Calculated properties

According to ωB97M-V//ωB97X-D3(BJ), the gas-phase ligand exchange WBr5 + AlCl3 → WBr4Cl + AlBrCl2 (remark: not checked against measurements; strong spin-orbit coupling is left out) has an enthalpy change of the reaction at 298 K of 0.5 kJ mol⁻¹, a ΔG of reaction at 100 °C and 1 bar of -3.7 kJ mol⁻¹, a ΔG of reaction at 200 °C and 1 bar of -4.9 kJ mol⁻¹, a ΔG of reaction at 300 °C and 1 bar of -6.2 kJ mol⁻¹ and a ΔG of reaction at 400 °C and 1 bar of -7.4 kJ mol⁻¹.
At the ωB97M-V//ωB97X-D3(BJ) level, the gas-phase protolysis WHCp2I + HI → WCp2I2 + H2 (remark: this method missed its lab check on transition metals' reaction enthalpies) shows an enthalpy change of the reaction at 298 K of -52.9 kJ mol⁻¹, a ΔG of reaction at 100 °C and 1 bar of -38.8 kJ mol⁻¹, a ΔG of reaction at 200 °C and 1 bar of -35.0 kJ mol⁻¹, a ΔG of reaction at 300 °C and 1 bar of -31.4 kJ mol⁻¹ and a ΔG of reaction at 400 °C and 1 bar of -27.9 kJ mol⁻¹.
At the PW6B95-D3(BJ)//ωB97X-D3(BJ) level, the ligand redistribution SiH2ClCH3(g) + SiH4(g) → SiH3Cl(g) + SiH3CH3(g) (remark: not checked against measurements) shows an enthalpy change of the reaction at 298 K of 11.2 kJ mol⁻¹.
According to PBE0-D3(BJ)//ωB97X-D3(BJ), the homogeneous gas-phase protolytic reaction between Hf(CH3O)4 and CH3CH2OH producing Hf(CH3CH2O)(CH3O)3 and CH3OH (remark: the same calculation in ωB97M-V missed its lab check on transition metals' reaction enthalpies) has an enthalpy change of the reaction at 298 K of -0.8 kJ mol⁻¹.
At the PW6B95-D3(BJ)//ωB97X-D3(BJ) level, the gas-phase ligand exchange CoCp2 + Al(CH3)3 → Co(CH3)Cp + Al(CH3)2Cp (remark: not checked against measurements) shows an enthalpy change of the reaction at 298 K of 100.6 kJ mol⁻¹.
At the r2SCAN-D4//ωB97X-D3(BJ) level, the gas-phase abstraction SiH(N(CH3)2)3 + Br → Si(N(CH3)2)3 + HBr shows an enthalpy change of the reaction at 298 K of 7.8 kJ mol⁻¹.
According to rev-vdW-DF2//PBE0-D3(BJ), the gas-phase reaction CH3CH2NH2 → CH2NH2 + CH3 (remark: not checked against measurements) has a reaction enthalpy Δ_rH at T = 298 K of 332.4 kJ mol⁻¹.
At the ωB97M-V//ωB97X-D3(BJ) level, the ligand redistribution Nb(CH3)3F2(g) + Al(CH3)3(g) → Nb(CH3)4F(g) + Al(CH3)2F(g) (remark: not checked against measurements) shows an enthalpy change of the reaction at 298 K of 30.8 kJ mol⁻¹, a ΔG of reaction at 100 °C and 1 bar of 33.9 kJ mol⁻¹, a ΔG of reaction at 200 °C and 1 bar of 33.7 kJ mol⁻¹, a ΔG of reaction at 300 °C and 1 bar of 33.3 kJ mol⁻¹ and a ΔG of reaction at 400 °C and 1 bar of 32.7 kJ mol⁻¹.
At the PBE0-D3(BJ)//ωB97X-D3(BJ) level, the gas-phase abstraction Ru(MeCp)2 + OH → Ru(cyclo[C(CH2)CHCHCHCH])(MeCp) + H2O (remark: the same calculation in ωB97M-V missed its lab check on transition metals' reaction enthalpies) shows an enthalpy change of the reaction at 298 K of -104.0 kJ mol⁻¹.
According to CCSD(T)//ωB97X-D3(BJ), the gas-phase oxidative addition IrCl3 + SiH2Cl2 → IrH(SiHCl2)Cl3 (remark: the same calculation in ωB97M-V missed its lab check on transition metals' reaction enthalpies; a species has a lower, rearranged form; strong spin-orbit coupling is left out; a species is a high-lying triplet, not what would really form) has an enthalpy change of the reaction at 298 K of -107.2 kJ mol⁻¹.
At the ωB97M-V//ωB97X-D3(BJ) level, the gas-phase reaction of RhF6 with (CH3)2NNH2 to form Rh(CH3N(CH3)NH)F5 by proton transfer and HF elimination (remark: this method missed its lab check on transition metals' reaction enthalpies; a species has a lower, rearranged form) shows an enthalpy change of the reaction at 298 K of -424.6 kJ mol⁻¹, a ΔG of reaction at 100 °C and 1 bar of -423.0 kJ mol⁻¹, a ΔG of reaction at 200 °C and 1 bar of -422.0 kJ mol⁻¹, a ΔG of reaction at 300 °C and 1 bar of -421.1 kJ mol⁻¹ and a ΔG of reaction at 400 °C and 1 bar of -420.3 kJ mol⁻¹.
At the PW6B95-D3(BJ)//ωB97X-D3(BJ) level, the gas-phase protolysis Ni(CH2CHCH2)Cp + CH3SH → Ni(CH2CHCH2)(CH3S) + CpH (remark: the same calculation in ωB97M-V missed its lab check on transition metals' reaction enthalpies) shows an enthalpy change of the reaction at 298 K of 80.1 kJ mol⁻¹.
According to ωB97M-V//ωB97X-D3(BJ), the homogeneous gas reaction GeH4 + NH2 → GeH3 + NH3 (abstraction route) has an enthalpy change of the reaction at 298 K of -92.4 kJ mol⁻¹, a ΔG of reaction at 100 °C and 1 bar of -96.2 kJ mol⁻¹, a ΔG of reaction at 200 °C and 1 bar of -97.2 kJ mol⁻¹, a ΔG of reaction at 300 °C and 1 bar of -98.0 kJ mol⁻¹ and a ΔG of reaction at 400 °C and 1 bar of -98.8 kJ mol⁻¹.
At the PBE0-D3(BJ)//ωB97X-D3(BJ) level, the gas-phase oxidative addition RhCp + PH3 → RhH(PH2)Cp (remark: the same calculation in ωB97M-V missed its lab check on transition metals' reaction enthalpies) shows an enthalpy change of the reaction at 298 K of -188.2 kJ mol⁻¹.
According to r2SCAN-D4//ωB97X-D3(BJ), the homogeneous gas-phase protolytic reaction between SiH2I2 and (CH3)3CNH2 producing SiH2INHC(CH3)3 and HI has an enthalpy change of the reaction at 298 K of 10.3 kJ mol⁻¹.
At the PW6B95-D3(BJ)//ωB97X-D3(BJ) level, the gas-phase protolysis Sc(Me-amd)Cp2 + HCl → ScCp2Cl + HMe-amd (HMe-amd: N,N'-dimethylacetamidine, Me-amd: N,N'-dimethylacetamidinate) (remark: the same calculation in ωB97M-V missed its lab check on transition metals' reaction enthalpies) shows an enthalpy change of the reaction at 298 K of -20.1 kJ mol⁻¹.